Simulation summary

compound, space group, case, theory, remark, upper cutoff frequency for 50% of the cumulative phonon thermal conductivity [THz], Λ_ph at 50% cumulative κ_ph [nm]
indium gallium zinc oxide, #160, "Zr_Ga defect, ordered cell, defect charge +1, defect density 1e20 cm⁻³, relaxation time approximation at 300 K, scattering by free carriers not included", r2SCAN + T-matrix and Boltzmann transport, "this method missed its lab check on dopants that give free carriers; the defect's scattering is probably a little low; the real, disordered material conducts heat much less well", 1.7, 200